Computed values

Task: estimate the DFT-r2SCAN result for Cu4TeSe5 (Pmmn).
Answer: crystallographic density Dx 6.15 g/cm³, E_hull (compound itself excluded from the hull) 101 meV per atom, cohesive energy (E_coh) 3.11 eV per atom and total DOS at the Fermi energy 0.64 per eV per atom

Task: estimate the DFT-r2SCAN result for HfTi2As (Cmcm).
Answer: volume 18 A^3/atom